Calculated properties

Compound	Symmetry	Functional	Result
ScZr2Ni4Ge4	Immm	r2SCAN	interband contribution to ε2 at 3 eV 15; interband contribution to ε2 at 5 eV 11
RaSrPo2	No. 166	r²SCAN+rVV10	calculated Eg (direct) 2.12 eV; calculated band gap with SOC 1.16 eV